Computed values

Formula	Space group	System	Method	Remark	Result
3C-silicon carbide	-	chromium atom occupying a silicon lattice site, 3C polytype, charge +1, spin 1/2, about D2d symmetry, nucleus: C with 1 Cr at 1.90 Å and 3 Si at 1.90 to 1.92 Å, 1.9 Å from the atom with the most spin, mean of 4 alike	HSE06	-	A_iso(¹³C) -30.0 MHz; axial component b of the carbon-13 hyperfine tensor (A∥ = a + 2b) 2.81 MHz; Voronoi spin population of the atom -0.060 electrons; site-projected net spin of s character (PAW sphere) -0.006 electrons; p-projected spin magnetization within the atom's PAW sphere -0.044 electrons
C (carbon)	Fd-3m	zinc on a lattice site, charge -1, spin 1/2, about C3v symmetry, nucleus: C with 4 C at 1.53 to 1.55 Å, 5.28 Å from the atom with the most spin, mean of 3 alike	r2SCAN on HSE06 geometries	in a test radical the isotropic part was over 25% off the all-electron value	A_iso(¹³C) 7.91 MHz; axial component b of the carbon-13 hyperfine tensor (A∥ = a + 2b) 1.35 MHz
alpha-Al2O3	R-3c	C on Al's site next to La on Al's site, charge -2, spin 1/2, about C1 symmetry, nucleus: C with 2 O at 1.41 to 1.43 Å, 1 Al at 2.11 Å and 1 La at 2.78 Å, part of the defect and with the most spin	r2SCAN on HSE06 geometries	in a test radical the isotropic part was over 25% off the all-electron value	A_iso(¹³C) 312 MHz; axial component b of the carbon-13 hyperfine tensor (A∥ = a + 2b) 87.2 MHz